Simulation summary

hafnium indium nitride (Hf6In2N) in P-3m1, no. 164
functional: DFT (r2SCAN)
remark: the magnetic order is undecided
largest local moment: 0.07 μB
Js: 0.08 T
magnitude of the spin polarization at the Fermi level: 30 %
energy advantage of parallel spin alignment over the best alternative arrangement: 2 meV per magnetic atom

niobium palladium selenide (Nb2PdSe6) in C2/m, no. 12
functional: r2SCAN+rVV10
compression modulus: 41 GPa

yttrium bismuth nickel oxide (Y6Bi17NiO36) in P1, no. 1
functional: DFT (r2SCAN)
E_f: -1.85 eV/atom

titanium silver nitride (Ti3AgN) in Pm-3m, no. 221, neutral N monovacancy (VN), N-rich
functional: DFT (r2SCAN)
energy of formation: 5.05 eV

half-Heusler SnPdZr, (111) surface
functional: DFT (r2SCAN)
specific surface energy: 1.73 J m⁻²

Al2Mo3O12 in Pbcn, Zn on Al's site
functional: r2SCAN, against HSE06's band edges
EA − EV: 1.15 eV
ionization energy of the deepest defect level, measured from the nearer band edge: 1.15 eV

intermetallic Ba3MgTl in Cmcm, no. 63
functional: r2SCAN+rVV10
calculated band gap: 0.00 eV

CaZrGe2O7 in C2, compare: mixture
functional: DFT (LDA)
V_LDA: 12.97 Å3/atom
E_f (LDA): -2.772 eV/atom

lead manganese fluoride (PbMn2F6) in Pnma, no. 62, neutral Mn monovacancy (VMn)
functional: r2SCAN+U
change in total cell magnetization due to one vacancy: 3 μB

magnesium zinc oxide (Mg2ZnO3) in Cmc21, no. 36
functional: DFT (r2SCAN)
theoretical density: 3.80 g/cm^3
energy above the lowest-energy combination of other phases: 73 meV/atom
E_coh: 4.69 eV/atom

ordered MgTe0.25Se0.75 in Pmn21, no. 31, ion: Sb3+, site: Mg3
functional: r2SCAN with spin-orbit coupling, ΔSCF scaled to measurement
E_abs(Sb³⁺, A band): 1.97 eV
emission energy Eem of trivalent antimony: 1.06 eV

yttrium aluminum silicide (YAl2Si2) in P-3m1, no. 164, (10-12) surface
functional: DFT (r2SCAN)
specific surface energy: 0.88 J m⁻²

copper titanium telluride (Cu2TiTe3) in C2/m, no. 12, (20-1) surface
functional: RPBE
E_ads(O) from RPBE: 0.417 eV
ΔE_OOH* (RPBE): 3.38 eV
difference in adsorption energy (O minus OOH) calculated with the RPBE functional: -2.96 eV

LaAu4Zn6 in P-6m2, (30-31) surface
functional: DFT (r2SCAN)
specific surface energy: 1.05 J m⁻²

Sc2MgS4 thiospinel
functional: r2SCAN+rVV10
compression modulus: 78 GPa

vanadium molybdenum carbide (VMoC) in P3m1, no. 156
functional: DFT (PBEsol)
cell volume per atom: 11.4 Å3/atom

rubidium molybdenum oxide (Rb2MoO4) in Pnma, no. 62, (012) surface
functional: r2SCAN+rVV10
specific surface energy: 0.39 J m⁻²

barium tantalum oxide (Ba3Ta4O12) in Im-3m, no. 229
functional: r2SCAN+rVV10
magnetic moment: 0.00 μ_B/atom

tin selenide (Sn5Se7) in P21/m, no. 11
functional: DFT (r2SCAN)
theoretical density: 4.86 g/cm^3
energy above the lowest-energy combination of other phases: 25 meV/atom
E_coh: 3.25 eV/atom

ordered ZnTe0.875Se0.125 in F-43m, no. 216
functional: derived from a search for surface states (r2SCAN+rVV10)
surface-to-bulk band gap ratio (semilocal DFT): 100 %

Hf6C5O in C2/m, (10-1) surface
functional: DFT (r2SCAN)
electron work function: 3.08 eV

ZnSr3ON2 in P4/mmm, no. 123
functional: r2SCAN+rVV10
G: 45 GPa
Young's modulus E: 114 GPa

ordered CuGaTe1.5S0.5 in C2, no. 5, interstitial Mg atom (Mg_i)
functional: the study of a defect in HSE06 (with r2SCAN+rVV10's lattice and size correction)
donor ionisation energy EC − ED calculated with HSE06: 0.82 eV
min(ET − EV, EC − ET) for the deepest defect level in HSE06: 0.74 eV

intermetallic SrFe31 in Fm-3m, no. 225
functional: r2SCAN, harmonic
minimum optical phonon frequency at q = 0 (r2SCAN, imaginary given as negative): 79 cm⁻¹
ω_max(Γ) (r2SCAN, no LO-TO splitting): 284 cm⁻¹
r2SCAN minimum phonon frequency ω_min over cell-doubling modes (< 0 if imaginary): 54 cm⁻¹
frequency of the most unstable phonon mode from r2SCAN (negative, or 0 if all modes are stable): 0 cm⁻¹
r²SCAN maximum phonon frequency ω_max: 287 cm⁻¹
mean phonon wavenumber at the r²SCAN level: 195 cm⁻¹